Calculated properties

Task: estimate the DFT (r2SCAN) result for La2RuIrB2N2 in P-4m2.
Answer: E_f -1.13 eV per atom

Task: estimate the DFT (r2SCAN) result for HfNbMo6 in Amm2.
Answer: absorptive part of the interband relative permittivity at 3 eV 20 and absorptive part of the interband relative permittivity at 5 eV 15

Task: estimate the DFT (r2SCAN) result for Y2Rh2Si3 in Cmcm.
Answer: closest Si–Si contact distance 2.36 Å, Rh–Si nearest-neighbor distance 2.42 Å and Y–Si nearest-neighbor distance 2.90 Å

Task: estimate the DFT (r2SCAN) result for LaIrP in P213.
Answer: colour parameter L* 78, CIE 1976 a* coordinate -3, colour coordinate b* 6 and CIELAB chroma C* 6

Task: estimate the r²SCAN+rVV10 result for Rb6NbP4 in P63mc.
Answer: resistivity × MFP, worst axis 151 ×10⁻¹⁶ Ω m² and transport spin polarisation -99 %

Q: What does hybrid DFT (HSE06) give for Ba4CoRe2O12 in R-3m?
A: The calculated smallest valence-to-conduction band separation at the same k-point is 2.56 eV and the calculated Eg^SOC is 2.47 eV.

Q: What does r²SCAN with spin–orbit coupling give for C12H20N2OSi in P21?
A: The hole-band spin splitting is 0.00 meV and the conduction-band spin splitting Δc is 0.00 meV.

Task: estimate the r²SCAN+rVV10 result for C10H8Cl2CuN2 in P-1.
Answer: mean net atomic charge of N from Bader analysis -1.30 e, mean net atomic charge of H from Bader analysis 0.11 e, mean net atomic charge of Cu from Bader analysis 1.06 e, mean net atomic charge of C from Bader analysis 0.20 e and mean net atomic charge of Cl from Bader analysis -0.65 e